Compound & Symmetry & Case & Theory & Remark & Result \\
\hline
monoclinic TiSn$_3$S$_7$Se & Pm, monoclinic & freestanding sheet, 2-layer stack & r²SCAN+D3(BJ) & - & energy of cleavage 0.32 J/m² \\
tetragonal ZnV$_2$O$_4$ & I4$_1$/amd, tetragonal & Se-on-Zn substitution, site fraction 1/4 & HSE12s & not the ground state & total spin moment m$_s$ of the cell 14 Bohr magnetons; maximum site-projected spin moment 1.682 Bohr magnetons \\
trigonal CaScCu$_2$Ge$_2$ & P-3m1, trigonal & - & HSE03 & - & calculated E$_{gap}$ 0.00 eV \\
orthorhombic ordered CdS$_{0.6}$Se$_{0.2}$Te$_{0.2}$ (010) surface & Imm2, orthorhombic & film thickness 4.3 Å & HSE06 & - & calculated E$_{gap}$ 2.32 eV \\
orthorhombic CaAg$_2$GeF$_8$ & Cmmm, orthorhombic & - & GW (G0W0@r²SCAN) & - & calculated widest band gap in the vicinity of the Fermi level 5.070 eV; calculated energy of the lowest unoccupied state relative to the highest occupied state 5.070 eV \\
orthorhombic Mg$_4$La$_2$PtAg (010) surface & Amm2, orthorhombic & film thickness 11.0 Å & HISS & - & calculated E$_{gap}$ 0.00 eV \\
Cs2ReFBr5 & I4mm & (100) surface, 14.9 Å film & r2SCAN & not the ground state & electron affinity (EA) 4.36 eV \\
rhombohedral Ba$_3$NiO$_4$ & R-3c, rhombohedral & Si-on-O substitution (next to 1 Ni), 12.5% Si doping & PBEsol+SOC & doubtful: the moment doesn't fit the electron count, so bands are partly filled on this k-mesh & total spin moment m$_s$ of the cell 3.547 Bohr magnetons; maximum site-projected spin moment 1.277 Bohr magnetons; maximum on-site orbital magnetic moment (absolute value) 0.102 Bohr magnetons \\
trigonal Ti$_3$Mo$_2$Si$_3$C$_8$ & P3m1, trigonal & Al-on-Si substitution (site 1 of 3), 8.33% Al doping & PBEsol & - & N(E) within ~0.4 eV of E$_F$ 0.346 states/eV per atom \\
orthorhombic PtAuGa$_2$ (010) surface & Pmc2$_1$, orthorhombic & film thickness 12.7 Å & r2SCAN & - & mean nearest-neighbour distance 2.532 angstrom; height difference between the highest and lowest nuclei in the film 11.37 angstrom; closest atom–atom distance 2.517 angstrom \\
tetragonal TiAu$_2$ (101) surface & I4/mmm, tetragonal & film thickness 15.8 Å & r²SCAN+D3(BJ)-ATM & - & N(E) within ~0.2 eV of E$_F$ 0.581 states/eV per atom; DOS spin polarization near E$_F$ 18.15 %; maximum site-projected spin moment 0.641 Bohr magnetons \\
monoclinic Li$_2$CaI$_4$ & C2/m, monoclinic & - & PBEsol & - & direction-averaged hole mass m$_h$ (harmonic mean) 0.743 m₀; isotropic shear modulus μ (Hill approximation) 5.17 GPa; E$_{VRH}$ 13.60 GPa; isotropic Poisson ratio (VRH) 0.316; longitudinal sound velocity v$_l$ (polycrystalline) 2.254 km s⁻¹ \\
AlMnY$_{3}$S$_{7}$ & P6$_{3}$ & P-for-S substitution (site 3 of 3), 1 in 14 & r²SCAN+rVV10 & not the ground state & total spin moment m$_s$ of the cell 9 Bohr magnetons; maximum site-projected spin moment 4.158 Bohr magnetons \\
Ti2AgAl3 & Cmmm & - & PET-OMat-S (machine-learned potential) & - & lowest zone-center optical phonon frequency (negative if imaginary) 99.66 1/cm \\
orthorhombic VSnS$_4$ & Pmn2$_1$, orthorhombic & freestanding sheet, 2-layer stack & r²SCAN+D3(BJ) & - & DOS spin polarization near E$_F$ 94.45 %; maximum site-projected spin moment 1.138 Bohr magnetons \\
monoclinic Ti$_4$CoPt$_3$Si$_4$ & Pm, monoclinic & Ag-on-Pt substitution (site 2 of 3), site fraction 1/6 & LDA & - & N(E) within ~0.4 eV of E$_F$ 0.567 states/eV per atom \\
tetragonal PdZn$_3$ (100) surface & I4/mmm, tetragonal & film thickness 7.5 Å & PBEsol & - & mean nearest-neighbour distance 2.615 angstrom; height difference between the highest and lowest nuclei in the film 5.801 angstrom; closest atom–atom distance 2.551 angstrom \\
CrAl12 & - & (001) film, about 8 Å thick, with Si for the outermost Al & HSEsol & - & calculated E$_{gap}$ 0.00 eV \\
tetragonal RuCo$_3$CuAl$_3$ & P4mm, tetragonal & - & r2SCAN & - & N(E) within ~0.4 eV of E$_F$ 0.560 states/eV per atom; DOS spin polarization near E$_F$ -38.64 %; maximum site-projected spin moment 2.002 Bohr magnetons \\
hexagonal MoNi$_5$ & P-62m, hexagonal & vanadium-on-Mo substitution, site fraction 1/6 & r2SCAN & - & substitutional energy -0.63 eV \\
SrCaAu2Ga2 & P-3m1 & - & r2SCAN & - & heat of formation -0.74 eV atom⁻¹ \\
tetragonal TiW$_7$ & P-4m2, tetragonal & Re-on-W substitution (site 2 of 3), site fraction 1/28 & r2SCAN & - & N(E) within ~0.4 eV of E$_F$ 0.589 states/eV per atom \\
orthorhombic Hf$_5$Ru$_6$Sn & Immm, orthorhombic & - & PBEsol & - & N(E) within ~0.4 eV of E$_F$ 0.220 states/eV per atom; isotropic shear modulus μ (Hill approximation) 107.3 GPa; E$_{VRH}$ 275.6 GPa; isotropic Poisson ratio (VRH) 0.285 \\
monoclinic MoVPt$_2$Se$_8$ & P2, monoclinic & neutral Se vacancy (site 2 of 4), 24-site supercell & rVV10 & - & total spin moment m$_s$ of the cell 0.000 Bohr magnetons; maximum site-projected spin moment 0.000 Bohr magnetons \\